Simulation summary

When gaseous In(tBu)3 (name: tris(tert-butyl)indium) is calculated with ωB97X-D3(BJ), the zero-point vibrational energy (ZPVE) is 9.894 eV. We ran ωB97X-D3(BJ) on gaseous InF3(thf)⁺ (doublet, rearranged, cation of: trifluoro(tetrahydrofuran)indium) and found that its zero-point vibrational energy (ZPVE) is 3.281 eV.